## quartz-type germanium dioxide, complex of a H interstitial defect and an Al-on-Ge substitution, charge +1, spin 1/2, about C1 symmetry, nucleus: Ge with 4 O at 1.72 to 1.83 Å, 1.83 Å from the atom with the most spin
DD-PBE0 on HSE06 geometries results
remark: HSE06, which gave the structure, may spread the hole too far
germanium-73 quadrupole coupling constant (QCC): -55.5 MHz
site spin magnetisation (Voronoi-cell integration): -0.009 electrons